| formula | system | functional | remark | result |
|---|---|---|---|---|
| B_Si at the Σ3 (111)[1-10] STGB in fluorite-structured NiSi2 | most stable site, one solute atom per 0.88 nm² | r²SCAN | - | distance between the boron solute and its closest nickel neighbor 2.10 Å; distance between the boron solute and its closest silicon neighbor 2.25 Å; Bader charge on the B solute atom -0.40 e; Voronoi polyhedral volume of the B solute atom 13.5 Å3 |
| polar o-HfO2 co-doped on the cation sublattice with Si (3.12%) and Sn (3.12%) | stress-free, one quasi-random Hf30SiSnO64 cell, lowest unconstrained path found for polarization reversal in 32 formula units | HSE06 on r2SCAN+rVV10 geometries | not checked against measurements | ferroelectric switching energy barrier 30.6 meV per formula unit |